crystal  space group  system  functional  result
Sn₂CuAu  P312  (112̄0) surface, 3.7 Å slab  r2SCAN meta-GGA  DOS within ~0.2 eV of E_F 0.412 states/eV per atom
AgSe  C2/c  (010) surface, 6.2 Å film  DFT-LDA  vacuum work function 5.16 eV
NiCoGeSi  Pmn2₁  neutral Si on the Ge site, 32-atom cell, chemical potentials of the pure elements  MACE-MPA-0 (machine-learned potential)  E_form -0.49 eV
Fe3Co  Immm  (010) surface, 7.9 Å film  DFT (PBEsol)  surface formation energy 2.75 J m-2